Calculations on CsF6RbZr (space group #156) with r2SCAN meta-GGA yield a net magnetic moment μ of 0.00 μ_B/atom.